DFT results

r2SCAN meta-GGA predicts that zinc oxysulphate [P21/m] has a density of 3.89 g/cm³, an energy above competing phases of 6 meV/atom and a cohesive energy of 4.13 eV/atom.
r2SCAN meta-GGA predicts that IrCoCa2O6 [P21/c] has a largest atomic moment of 2.64 μB, a magnetisation of 0.00 T and a lead of parallel spins over the best other order of -24 meV per magnetic atom.